Compound & System & Method & Remark & Ligand-uptake reaction energy [eV] \\
\hline
NiF$_{2}$(110) surface & reaction Ni* + F* + Ga(NMe2)3(g) → Ni(NMe2)* + GaF(NMe2)2(g) at a top Ni atom (originally bonded to 5 F), 1.20 nm² cell & r²SCAN+rVV10 & not checked against measurements & 0.56 \\
fluorinated bixbyite Y$_{2}$O$_{3}$(111), F areal density 3.1 × 10¹⁴ cm⁻² & reaction YH2* + F* + H2(g) → YH3* + HF(g) at a top Y atom (originally bonded to 3 O and 3 F), 1.94 nm² cell & ωB97M-V//r²SCAN+rVV10 & not checked against measurements & 2.38 \\
fluorinated monoclinic HfO2(-111), with 18.3 F per nm² & reaction Hf(OiPr)2* + F* + iPrOH(g) → Hf(OiPr)3* + HF(g) at a top Hf atom (originally bonded to 6 F; already out on the surface, 6.3 Å from its lattice site), in a rebuilt form of the surface, 1.31 nm² cell & HSE06-D3(BJ)//r²SCAN+rVV10 & not checked against measurements; includes a rearrangement of the surface; the surface has many rebuilt forms, and lower ones may exist; the surface is metastable, as it has a lower form & -0.01 \\
fivefold site on the (01-12) surface of GaF$_{3}$ & reaction Ga* + PEt3(g) → Ga(PEt3)* at a top Ga atom (originally bonded to 5 F), 2.01 nm² cell & ωB97M-V//r²SCAN+rVV10 & not checked against measurements; a state may be metastable & -2.48 \\
MnCl$_{2}$(10-14) surface & reaction Mn* + Cl* + CH3OH(g) → Mn(OCH3)* + HCl(g) at a top Mn atom (originally bonded to 5 Cl), 1.58 nm² cell & HSE06-D3(BJ)//r²SCAN+rVV10 & not checked against measurements & 0.58 \\
Fe(110) with an adatom & reaction FeCl2* + PMe3(g) → FeCl2(PMe3)* at the added Fe atom (originally bonded to 4 Fe), 1.44 nm² cell & rev-vdW-DF2//r²SCAN+rVV10 & not checked against measurements; a ligand lies nearer to the terrace than to the adatom; a state may be metastable & -1.70 \\
fluorinated α-Al2O3(0001), with 10.2 F per nm² & reaction Al* + F* + HI(g) → AlI* + HF(g) at a top Al atom (originally bonded to 3 F and 3 O), in a rebuilt form of the surface, 1.37 nm² cell & HSE06-D3(BJ)//r²SCAN+rVV10 & not checked against measurements; the surface has many rebuilt forms, and lower ones may exist & -0.30 \\
CoCl$_{2}$(10-14) with one added CoCl$_{2}$ unit & reaction Co(C2H5)* + Cl* + C2H6(g) → Co(C2H5)2* + HCl(g) at the added Co atom (originally bonded to 4 Cl), 1.49 nm² cell & HSE06-D3(BJ)//r²SCAN+rVV10 & not checked against measurements; another spin state is close in energy & 1.71 \\